Task: estimate the PBEsol on HSE06 geometries result for N on B's site next to O on N's site in h-BN (space group P63/mmc) (at the measured lattice, charge 0, spin 1/2, about Cs symmetry, nucleus: B with 3 N at 1.43 to 1.44 Å, 2.43 Å from the atom with the most spin, mean of 2 alike).
Answer: ¹¹B isotropic HFCC 12.6 MHz, dipolar hyperfine coupling T of ¹¹B (A∥ = a_iso + 2T) 2.73 MHz, CQ(¹¹B) 3.34 MHz and net unpaired spin inside the atomic Voronoi polyhedron 0.022 electrons